A substitutional Cd atom (CdSi) in c-Si (charge +1, spin 3/2, about Td symmetry, nucleus: Si with 4 Si at 2.35 Å, 7.72 Å from the atom with the most spin, mean of 12 alike) was studied in DD-PBE0 on HSE06 geometries, where its Voronoi atomic spin population ρ equals 0.016 electrons.